{"formula": "monoclinic lithium fluorosulfate", "sg": "C2/m, no. 12", "xc": "r2SCAN+D3(BJ)", "min. F–1NN distance [Å]": 1.571, "longest F–neighbour distance in the first coordination sphere [Å]": 1.571}
{"formula": "rhombohedral F6PdPt", "sg": "R-3, no. 148", "case": "+1% uniaxial strain along [0001], other dimensions held", "xc": "r2SCAN", "remark": "doubtful", "min. F–1NN distance [Å]": 1.972}
{"formula": "cubic Cs3FO4Te", "sg": "P-43m, no. 215", "case": "+3% biaxial strain in the (111) plane, other dimensions held", "xc": "r2SCAN", "remark": "doubtful: two programs disagree under PBEsol", "min. F–1NN distance [Å]": 3.099}
{"formula": "monoclinic FSeZn", "sg": "C2, no. 5", "xc": "HSE06", "min. F–1NN distance [Å]": 1.928, "longest F–neighbour distance in the first coordination sphere [Å]": 1.942}